Simulation summary

We ran HSE06 on V_O near the a-Y₂O₃/a-SiO₂ interface (1.3 Å deep in the a-Y₂O₃ layer measured from interface 1, bonded to 4 Y) (remark: one site in one model; the glass itself may hold the carrier; this method missed its lab check) and found that its +1/0 CTL referenced to the VBM of amorphous Y₂O₃ is 4.20 eV, its trap depth below the conduction band of amorphous Y₂O₃, +1/0 transition is 0.95 eV, its +1/0 CTL referenced to the VBM of amorphous SiO₂ is 5.66 eV and its trap depth below the conduction band of amorphous SiO₂, +1/0 transition is 1.81 eV.